Ra2InPaO6 in Fm-3m, (111) surface; DFT (r2SCAN) (remark: may be polar); surface energy 1.67 J/m²